First-principles data

Task: estimate the LAK on r²SCAN geometries result for an O atom (bonded to 3 Zn at 1.87 to 1.93 Å) in amorphous In-Ga-Zn oxide (In:Ga:Zn = 5:1:6) (defect-free, quenched sample 3) (remark: such values missed their lab check; a learned potential made the glass).
Answer: ¹⁷O quadrupolar coupling constant C_Q -2.38 MHz

Q: What does LAK on r²SCAN geometries give for an O atom (bonded to 2 In and 1 Ga; 3.59 Å from the defect) at an O vacancy holding one H (charge -1; as H on metal; the missing O was bonded to 1 In, 1 Ga and 1 Zn; nearest metals Zn at 1.8 Å, In at 2.3 Å, Ga at 2.8 Å, Zn at 3.2 Å and Ga at 3.5 Å) in amorphous oxide with a metal composition of In:Ga:Zn = 1:3:2 (remark: such values missed their lab check; a learned potential made the glass; metals trap two of the electrons, and in HSE06 such forms are almost never as stable as charge +1; includes a lasting rearrangement of the glass)?
A: The ¹⁷O quadrupolar coupling constant C_Q is 4.17 MHz.

Task: estimate the LAK on r²SCAN geometries result for an O atom (bonded to 2 In and 1 Zn; 3.86 Å from the defect) at interstitial H (charge -1; as H on metal; nearest metals In at 1.8 Å, In at 1.9 Å, Zn at 2.8 Å, Zn at 3.0 Å and Zn at 3.3 Å) in low-density amorphous InGaZnO$_4$ (5.24 g/cm³) (remark: such values missed their lab check; a learned potential made the glass; usually not the lowest form at this charge; includes a lasting rearrangement of the glass).
Answer: ¹⁷O quadrupolar coupling constant C_Q 4.55 MHz

Task: estimate the LAK on r²SCAN geometries result for an O atom (bonded to 3 In and 1 Zn; 3.65 Å from the defect) at an O vacancy (charge 0; the missing O was bonded to 1 In and 3 Zn; nearest metals Zn at 1.8 Å, Zn at 1.8 Å, Zn at 1.8 Å, In at 2.2 Å and Zn at 3.1 Å) in amorphous indium-zinc oxide (1:3 In:Zn) (remark: such values missed their lab check; a learned potential made the glass; includes a lasting rearrangement of the glass).
Answer: ¹⁷O quadrupolar coupling constant C_Q -1.75 MHz

Q: What does HSE06 on r²SCAN geometries give for an O atom (bonded to 4 In; 3.94 Å from the defect) at an O vacancy (charge +2; the missing O was bonded to 3 In and 1 Zn; nearest metals In at 2.4 Å, Zn at 2.5 Å, In at 2.6 Å, In at 2.6 Å and In at 3.4 Å) in amorphous oxide with a metal composition of In:Ga:Zn = 2:1:1 (remark: such values missed their lab check; a learned potential made the glass)?
A: The ¹⁷O quadrupolar coupling constant C_Q is 2.22 MHz.

Task: estimate the r2SCAN result for an O atom (of a hydroxyl; neighbours Zn at 2.14 Å (which has 5 O), In at 2.17 Å (6 O), In at 2.22 Å (6 O); H at 0.980 Å; 0.98 Å from the defect) at interstitial H (charge +1; as a hydroxyl; nearest metals In at 2.6 Å, In at 2.6 Å, Zn at 2.7 Å, Zn at 2.8 Å and Zn at 3.0 Å) in amorphous In-Zn oxide (In:Zn = 2:1) (remark: such values missed their lab check; a learned potential made the glass; includes a lasting rearrangement of the glass).
Answer: ¹⁷O quadrupolar coupling constant C_Q -5.33 MHz and electric-field-gradient (EFG) asymmetry η 0.61

Task: estimate the HSE06 on r²SCAN geometries result for an O atom (bonded to 1 Ga and 3 Zn; 3.65 Å from the defect) at an O vacancy holding one H (charge -1; as H on metal; the missing O was bonded to 2 In and 1 Ga; nearest metals Ga at 1.8 Å, In at 2.2 Å, In at 2.4 Å, Ga at 3.4 Å and Zn at 3.5 Å) in amorphous In-Ga-Zn oxide (In:Ga:Zn = 3:1:2) (remark: such values missed their lab check; a learned potential made the glass; it may ionize in a larger cell; metals trap two of the electrons, and in HSE06 such forms are almost never as stable as charge +1).
Answer: ¹⁷O quadrupolar coupling constant C_Q 0.78 MHz

Task: estimate the r2SCAN result for an O atom (bonded to 1 In and 3 Zn; 2.78 Å from the defect) at interstitial H (charge -1; as H on metal; nearest metals Zn at 1.7 Å, Zn at 1.7 Å, Zn at 2.7 Å, In at 2.9 Å and Zn at 3.0 Å) in amorphous oxide with a metal composition of In:Ga:Zn = 1:1:2 (remark: such values missed their lab check; a learned potential made the glass; usually not the lowest form at this charge).
Answer: ¹⁷O quadrupolar coupling constant C_Q -2.91 MHz and electric-field-gradient (EFG) asymmetry η 0.69

Q: What does r2SCAN give for an O atom (bonded to 2 In and 1 Ga; 3.15 Å from the defect) at an O vacancy (charge 0; the missing O was bonded to 2 In and 2 Ga; nearest metals Ga at 1.5 Å, In at 1.9 Å, In at 2.3 Å, Ga at 2.5 Å and Ga at 3.4 Å) in amorphous indium-gallium oxide (1:2 In:Ga) (remark: such values missed their lab check; a learned potential made the glass)?
A: The ¹⁷O quadrupolar coupling constant C_Q is 4.20 MHz and the electric-field-gradient (EFG) asymmetry η is 0.55.

Task: estimate the r2SCAN result for an O atom (bonded to 3 In; 2.57 Å from the defect) at interstitial H (charge -1; as a hydroxyl; nearest metals Ga at 2.4 Å, In at 2.5 Å, Ga at 2.6 Å, In at 2.6 Å and In at 2.7 Å) in amorphous indium-gallium oxide (2:1 In:Ga) (remark: such values missed their lab check; a learned potential made the glass; metals trap two of the electrons, and in HSE06 such forms are almost never as stable as charge +1).
Answer: ¹⁷O quadrupolar coupling constant C_Q 4.48 MHz and electric-field-gradient (EFG) asymmetry η 0.50

Task: estimate the LAK on r²SCAN geometries result for an O atom (bonded to 3 In; 2.99 Å from the defect) at interstitial H (charge -1; as a hydroxyl; nearest metals In at 2.5 Å, In at 2.6 Å, In at 2.6 Å, In at 2.7 Å and In at 3.0 Å) in amorphous indium-zinc oxide (5:1 In:Zn) (remark: such values missed their lab check; a learned potential made the glass; it may ionize in a larger cell; metals trap two of the electrons, and in HSE06 such forms are almost never as stable as charge +1; includes a lasting rearrangement of the glass).
Answer: ¹⁷O quadrupolar coupling constant C_Q -3.36 MHz

Task: estimate the LAK on r²SCAN geometries result for an O atom (bonded to 2 In, 1 Ga and 1 Zn; 2.77 Å from the defect) at interstitial H (charge -1; as a hydroxyl; nearest metals In at 2.7 Å, In at 2.8 Å, In at 2.9 Å, Ga at 2.9 Å and Zn at 3.1 Å) in amorphous oxide with a metal composition of In:Ga:Zn = 3:1:1 (remark: such values missed their lab check; a learned potential made the glass; it may ionize in a larger cell; metals trap two of the electrons, and in HSE06 such forms are almost never as stable as charge +1; includes a lasting rearrangement of the glass).
Answer: ¹⁷O quadrupolar coupling constant C_Q -2.56 MHz